First-principles data

We ran MACE-MPA-0 (machine-learned potential) on a (110) slab of Nb-Pt compound NbPt2 (#139) (9.6 Å thick layer) and found that its surface energy γ is 1.71 J/m2.
We ran HSE06 on a (001) slab of Ta-Cu compound TaCu (#129) (15.1 Å thick layer) (remark: doubtful: it includes the strain energy of another functional's geometry) and found that its surface energy γ is 3.55 J/m2.